compound; symmetry; system; method; hole eff. mass (directional harmonic avg.) [m_e]; measured
KYTe2; R-3m; on the lattice of KLaTe2; LDA; 0.328; -
ZnSe; -; -; mBJ; 0.398; hole mass = 0.6 m_e (zincblende, 300 K)